DFT results

| Formula | Symmetry | System | Theory | Remark | Result |
|---|---|---|---|---|---|
| ZrSi2 (zirconium silicide) | Cmcm | P at a vacancy trap on the Si sublattice, lowest in energy of the symmetry-distinct Si sites, P coordination: 2 Si + 6 Zr | PBEsol on rescaled r2SCAN geometries | not checked against measurements | binding energy of interstitial P to the vacancy (positive if they attract, without zero-point energy) 4.19 eV; binding energy of interstitial P to the vacancy (positive if they attract, with zero-point energy from r2SCAN) 4.18 eV |
| pristine Pt(111) | - | N atom (bonded to 2 C and Hf, and to Pt of the surface; one of 3 alike) of intact adsorbed HfCp(NMe2)3, surface coverage 0.94 nm⁻² | PBEsol ΔSCF on r2SCAN+rVV10 geometries | not checked against measurements | core-level N 1s binding-energy shift (relative to N bonded to 2 C and Hf in gaseous HfCp(NMe2)3, a mean over 3 such atoms, after adding the adsorbate-free surface's work function) 1.68 eV |
| the reaction Co(iPr-dad)2* → Co(iPr-dad)* + iPr-dad* on Co/Si-terminated CoSi(100) precovered with 20.5 Co per nm² | - | 1.56 nm² cell, iPr-dad: 1,4-diisopropyl-1,4-diazabutadiene | RPBE//rev-vdW-DF2 | may include the slab's own magnetism; the barrier may be far too high, as the path may not begin at the reactant's lowest pose; the surface itself rearranges; DFT didn't follow the whole path | activation barrier from the adsorbed reactant 2.45 eV |
| Si-I | - | Au–Fe defect pair (Au_Si–Fe_i), charge -1, spin 2, about Cs symmetry, nucleus: Si with 4 Si at 2.36 Å, 6.05 Å from the atom with the most spin, mean of 2 alike | HSE06 | the ground state is unsure; the isotropic part lacks core polarization | principal ²⁹Si hyperfine value (smallest in size) -4.57 MHz; principal ²⁹Si hyperfine value (middle in size) -4.68 MHz; principal ²⁹Si hyperfine value (largest in size) -6.42 MHz |
| argutite (GeO2) | - | Hg dopant on a Ge site (HgGe), net spin moment: 1 μB for charge +1, 2 μB for charge 0 | HSE06 | such barriers missed their lab check, and real ones can be far lower | classical capture barrier from the configuration-coordinate curves (electron capture at charge +1) 1.07 eV; Marcus capture barrier (electron capture at charge +1) 1.53 eV; classical capture barrier from the configuration-coordinate curves (hole capture at charge 0) 0.03 eV; Marcus capture barrier (hole capture at charge 0) 0.04 eV |
| alpha-cristobalite SiO2 (101) surface carrying 4.9 × 10¹⁴ single silanols/cm² | - | band of the O-H stretch of OH bonded to Si (the lower in wavenumber of 2 such; one mode per cell) at the reacting site after the step Zn-O-H* + HfCl4 → Zn-O-HfCl3* + HCl (earlier: ZnMe2 binds at O-H and loses Me as CH4, then H2O replaces the grafted group's Me with OH, releasing CH4), simulation cell of 1.6 nm² | PBEsol | not checked against measurements; the product may have lower forms | infrared intensity (per cell, field normal to the surface) 89 km/mol |
| zinc-blende AlP | F-43m | Ru on Al's site, charge +1, no free-carrier scattering, 1e20 defects/cm³ | PBEsol (partly with r2SCAN force constants) + T-matrix and Boltzmann transport | the same calculation in r2SCAN missed its lab check on dopants that give free carriers; the defect's scattering is probably a little low | lattice thermal conductivity at 300 K (with only the defect's force-constant change) 69.6 W/(m K) |
| amorphous In-Ga-Zn oxide (In:Ga:Zn = 2:1:3) | - | Zn atom (with a share of the trapped electrons; neighbours O at 1.95, 2.04 and 2.11 Å; nearest metal In at 2.71 Å; 4.38 Å from the defect) at an O vacancy holding one H (charge -1; as H on metal; the missing O was bonded to 2 In and 1 Ga; nearest metals Ga at 2.0 Å, In at 2.4 Å, In at 2.4 Å, Zn at 3.1 Å and Ga at 3.1 Å) | r²SCAN | such values missed their lab check; a learned potential made the glass; it may ionize in a larger cell; metals trap two of the electrons, and in HSE06 such forms are almost never as stable as charge +1; includes a lasting rearrangement of the glass; the sign means little, as η is near 1 | quadrupole coupling C_Q of ⁶⁷Zn 15.0 MHz; field-gradient asymmetry η 0.89 |
| NbAs (niobium arsenide) | I4_1md | freestanding 2.95-nm-thick (001)-oriented thin film, asymmetric slab of 20 atomic layers, Nb-terminated top surface, T = 300 K, transport along the lower-conductivity in-plane <100> direction | RPBE on rescaled r2SCAN geometries | not checked against measurements | ballistic conductance per width 7.21 G₀/nm; ballistic conductance per cross-sectional area 0.188 ×10¹⁵ S/m²; ratio to the bulk's ballistic conductance per area 3.52; ratio to the bulk's conductivity (at the same constant relaxation time) 2.60; share of the ballistic conductance in the majority spin channel 50 % |
| initially bare TiN(100), then modified (added O: 8.4 per nm²) | - | recoil ejection of N from the surface, kick along the outward normal to the N atom, which has 3 N-Ti bonds to the surface and lies 2.26 Å below the highest atom, 0.71 nm² cell at 0 K, one trajectory after a recoil of 10.14 eV | r2SCAN molecular dynamics | - | rise of the N (at 4.65 fs) 0.54 Å; rise of the N (at 9.81 fs) 1.07 Å; rise of the N (at 14.86 fs) 1.50 Å; rise of the N (at 23.07 fs) 2.05 Å; rise of the N (at 32.5 fs) 2.50 Å; rise of the N (at 52.29 fs) 3.03 Å |
| single Cl-for-O substitution in amorphous-phase InGaZnO4 | - | O site with d(O–Zn) = 1.91 Å and d(O–In) = 2.16, 2.16, 2.29 Å in the defect-free cell, εF at CBM, μ = ½E(Cl2) and ½E(O2) | HSE06 | a learned potential made the glass; not checked against measurements; one site in one model | formation energy (charge +1) 2.43 eV |
| adsorbed HCHO on Ru(0001) with preadsorbed C2H5 at 5.9 per nm² | - | A = 1.02 nm² | rev-vdW-DF2 | this method missed its lab check on clean surfaces | adsorption energy (negative if bound) -0.82 eV; change in adsorption energy from the clean surface (positive if weaker) 0.57 eV |
| H(ads) on WSi2(112) (tetragonal, Si termination, Si precoverage 14.5 nm⁻²) | - | A = 1.24 nm² | r2SCAN+rVV10//rev-vdW-DF2 | the same calculation in rev-vdW-DF2 missed its lab check on clean surfaces; the surface itself rearranges; the search may have missed a lower arrangement of the layer | formation energy (against H2(g)) -0.79 eV; change in adsorption energy from the clean surface (positive if weaker) -0.10 eV |
| reaction Ir(MeCp)(cod)* → Ir(cyclo[C(CH2)CHCHCHCH])(cod)* + H* on Ir(111) precovered with 7.4 O per nm² | - | 1.61 nm² cell, cod: 1,5-cyclooctadiene | r2SCAN+rVV10//rev-vdW-DF2 | the same calculation in rev-vdW-DF2 missed its lab check on clean surfaces' barriers; includes a transfer of charge that depends on the cell, and is probably overstated | activation barrier from the adsorbed reactant 0.86 eV |
| HfN | Fm-3m | Os on N's site | r²SCAN | - | Bader charge of Os -2.13 e; magnetic moment of Os 0 μB; relaxation volume 18.2 Å³; shortest Os-Hf distance 2.43 Å |
| protolysis of Al(CH3CH(CH3)O)(CH3)(OH) by H2O in the gas phase, giving Al(CH3CH(CH3)O)(OH)2 and CH4 | - | - | ωB97M-V//ωB97X-D3(BJ) | - | Eckart tunneling factor at the highest transition state (100 °C) 1.2; Eckart tunneling factor at the highest transition state (200 °C) 1.1; Eckart tunneling factor at the highest transition state (300 °C) 1.1; Eckart tunneling factor at the highest transition state (400 °C) 1 |
| CF2 adsorbed on hydroxyl-terminated MgO(111) with 13.1 bridging OH groups per nm² | - | coverage 1.09 per nm², reacted: split into CHOF (with OH from the surface, unbound) and F (on Mg), 1 C-F bond opened | ωB97M-V//r2SCAN+rVV10 | not checked against measurements; other products may be lower | reactive adsorption energy from the gas (negative if exothermic) -2.33 eV |
| added Sn atom in a-LaAlO3 | - | Fermi level at the middle of the band gap | HSE06 on r2SCAN geometries | not checked against measurements; a learned potential made the glass | most stable charge state 2 e |
| NiSi (nickel silicide) | Pnma | N_Ni–O_Ni defect pair, with both N and O off-center,, MnP-type lattice, 96-site supercell, 3.24 Å apart on sites 3.34 Å apart, with 1 host neighbour(s) in common, N next to 3 Si and 1 Ni, O next to 3 Si | r²SCAN | - | shortest O-Si distance 1.74 Å; displacement of O off the lattice site 1.12 Å |
| Cu at the Ir(111)/TaN(0001) coincidence interface with N-terminated WC-type TaN | - | area per solute 1.02 nm², supercell with 16:13 surface cells, rotation angle 13.9°, in-plane strains in TaN of 2.7% and 2.7% | RPBE | the same calculation in r2SCAN missed its lab check; an idealized interface, with no sites tried inside the TaN; the fracture surfaces are metastable | Rice-Wang change in the work of separation per solute atom (negative if embrittling) (solute on the TaN fracture surface) 0.86 eV |
| C | Fd-3m | substitutional Zr dopant (ZrC), net spin moment: 0 μB for charge 0, 1 μB for charge -1 | HISS | such barriers missed their lab check, and real ones can be far lower | classical capture barrier from the configuration-coordinate curves (electron capture at charge 0) 0.00 eV |
| β-Si3N4(0001) surface with 6.0 OH/nm² and 6.0 NH/nm² | - | ordered monolayer of the silanetriol C12H28O3Si (O-H* + R-Si(OH)3 → O-Si(OH)2R* + H2O, R = dodecyl), 4 × 10¹⁴ molecules/cm², 2 per cell | rev-vdW-DF2 | this kind of calculation missed its lab check; such tilts were far too large; the silanes aren't cross-linked | mean tilt of the tails from the surface normal 41.5 degrees |
| AlSb (F-43m) with a substitutional beryllium concentration of 1.1×10²¹ cm⁻³ (6.25% of the aluminum sublattice) | - | regular array of uncharged dopant atoms, r2SCAN+rVV10-optimized cell of the undoped host, spin-orbit effects omitted | LAK on r2SCAN geometries | the same calculation in HSE06 missed its lab check | calculated change in the band gap (undoped host with as many holes in jellium) 0.028 eV; optical effective mass (undoped host with as many holes in jellium) 0.449 m_e; unscreened plasma energy (undoped host with as many holes in jellium) 1.81 eV |
| reaction Mo((CH3)3CN)2Cl2* → Mo((CH3)3CN)Cl2* + (CH3)3CN* on Mo(110) precovered with 2.3 (CH3)3CN per nm² | - | A = 1.75 nm² | rev-vdW-DF2 | the barrier may be too high, as the path starts above the reactants' lowest state | Mo-N distance in the transition state (breaking bond) 2.81 Å; magnitude of the transition state's imaginary frequency (rigid slab) 108 cm-1; net Bader charge on the adsorbate in the transition state -2.50 e; zero-point correction to the forward barrier -0.04 eV |